Computed values

Mg<sub>2</sub>HgTe<sub>3</sub> in Cmc2<sub>1</sub>
functional: r2SCAN
shear elastic modulus: 13 GPa
Young modulus: 35 GPa

Ag<sub>3</sub>Ge<sub>5</sub>P<sub>6</sub> in I-43m
functional: an optimally tuned hybrid with spin-orbit coupling
calculated band gap E<sub>g</sub>: 0.8 eV
experimental value: band gap 0.76 eV (single crystal, p-type)

CrP3O9 in P-6c2, (11-20) surface
functional: r2SCAN+U
surface energy σ: 1.1 J m⁻²

monoclinic Sr2CdWO6
functional: r2SCAN+U
crystallographic density D<sub>x</sub>: 6.89 g cm⁻³
decomposition energy (negative if stable): -15 meV atom⁻¹

chalcopyrite CdSnSb<sub>2</sub>
functional: HSE06+D3
atomic volume: 33 A^3/atom

Gd<sub>11</sub>InAl<sub>20</sub>O<sub>48</sub> in F222, (010) surface plane
functional: r2SCAN
remark: may be polar
surface energy σ: 2.1 J m⁻²

Cu<sub>3</sub>Ir<sub>4</sub>O<sub>12</sub> in Im-3, (310) surface plane
functional: RPBE
adsorption energy of atomic oxygen at the GGA-RPBE level: 1.789 eV
RPBE adsorption energy of OOH: 3.32 eV
E<sub>ads</sub>(O) − E<sub>ads</sub>(OOH) (RPBE): -1.53 eV

HfTaTc<sub>2</sub> in Fm-3m
functional: r2SCAN
K<sub>0</sub>: 233 GPa

MnPt4Cu3 in R-3m, (0001) surface, sites: 1
functional: RPA, on RPBE's structures
RPA adsorption energy of F: -0.62 eV

Na4SiSe4 in Pnma
functional: r2SCAN
shear elastic modulus: 12 GPa
Young modulus: 30 GPa

Rb<sub>2</sub>TiP<sub>2</sub> in Ibam
functional: HSE06
calculated minimum direct band gap: 1.07 eV

HfNi6Ge4 in P-6m2, (20-21) surface, no spin
functional: r2SCAN
surface energy σ: 1.5 J m⁻²

Hf<sub>5</sub>Sn<sub>3</sub> in P6<sub>3</sub>/mcm, (11-20) surface plane
functional: r2SCAN
workfunction: 4.6 eV

Zn2GaO2N in Cmc21, neutral Zn vacancy, Zn-rich
functional: r2SCAN
formation energy E<sub>f</sub>: 5.3 eV

Ca<sub>7</sub>Ag<sub>16</sub>PdTe<sub>16</sub> in C2/m
functional: HSEsol
E<sub>f</sub>: -0.7 eV atom⁻¹

NaMg<sub>3</sub>Al<sub>8</sub> in P3m1
functional: r2SCAN
atomic volume: 19 A^3/atom

V2B3 in Cmcm
functional: a learned potential, on slabs that it relaxed and DFT didn't
weighted surface energy ⟨γ⟩ from the Wulff construction (slabs optimised with an ML potential, not with DFT): 3.36 J m⁻²
percentage area of the dominant form in the equilibrium habit, from slabs optimised with a machine-learned interatomic potential and not DFT: 57 %
equilibrium crystal shape (ECS) flatness (slabs relaxed by ML potential, not DFT): 1.07
elongation of the equilibrium crystal shape from slabs relaxed with a machine-learned potential rather than DFT: 1.05
sphericity Ψ of the Wulff construction from slabs optimized with a machine-learned interatomic potential and not with DFT: 0.92

orthorhombic Cu2GeSe3 in Imm2
functional: r2SCAN
E<sub>f</sub>: -0.3 eV atom⁻¹
experimental value: formation enthalpy -174.5 kJ/mol, or -0.3014 eV/atom (298 K, EMF)

Pr3Re2O9 in P-1, (113) surface
functional: r2SCAN
surface energy σ: 1.0 J m⁻²

AcRh<sub>2</sub>Ga<sub>2</sub> in P4/nmm
functional: r2SCAN
E<sub>f</sub>: -0.9 eV atom⁻¹

Hf3Pd4P3 in Pnma, (001) surface
functional: r2SCAN
r2SCAN E<sub>ads</sub>(H<sub>2</sub>S, molecular): -1.06 eV

Pr3Ni6Si2 in Im-3m
functional: r2SCAN
Wulff shape elongation: 1
ECS flatness: 1
mean surface energy of the equilibrium morphology: 1.32 J m⁻²
5 nm particle formation energy: -0.309 eV atom⁻¹
particle sphericity from the Wulff construction: 0.96

CaMgAl<sub>3</sub> in I-4m2, (110) surface plane
functional: r2SCAN
workfunction: 3.9 eV

CaTh<sub>31</sub> in Pm-3m
functional: r2SCAN
E<sub>f</sub>: 0.0 eV atom⁻¹

Rh<sub>4</sub>GaGe<sub>3</sub> in R3, (02-21) surface plane
functional: RPA, on RPBE's structures
OH adsorption energy (RPA): -0.43 eV
RPA adsorption energy of O: 0.14 eV
E<sub>ads</sub>(O) − E<sub>ads</sub>(OH) (RPA): 0.58 eV

Er2MgSe4 in Pnma
functional: r2SCAN+rVV10
crystallographic density D<sub>x</sub>: 5.93 g cm⁻³
decomposition energy (negative if stable): 28 meV atom⁻¹

Sc8As3Se4 in C2/m
functional: r2SCAN
atomic volume: 21 A^3/atom

HoVO3 in Pnma
functional: r2SCAN+U+rVV10
remark: 4f levels left out
calculated minimum direct band gap: 1.41 eV

Nd<sub>3</sub>Pd<sub>5</sub>Sn<sub>5</sub> in C2/m, (100) surface plane
functional: RPBE
adsorption energy of atomic oxygen at the GGA-RPBE level: -1.13 eV
RPBE adsorption energy of CO: -0.79 eV
E<sub>ads</sub>(O) − E<sub>ads</sub>(CO) (RPBE): -0.346 eV

NaTlBi in C2/m
functional: r2SCAN+rVV10
atomic volume: 30 A^3/atom

InI in Cmcm, (010) surface
functional: r2SCAN+rVV10
remark: about 0.3 eV more on a face of like energy
χ (semilocal DFT): 3.32 eV
E<sub>vac</sub> − E<sub>VBM</sub> (semilocal DFT): 4.74 eV

Y<sub>2</sub>BiO<sub>2</sub> in I4/mmm, (102) surface plane
functional: r2SCAN
surface energy σ: 0.9 J m⁻²